First-principles data

Calculations on orthorhombic AlN₅Zr₃ in Pnma, orthorhombic with r²SCAN yield an average volume per atom of 13 A^3/atom.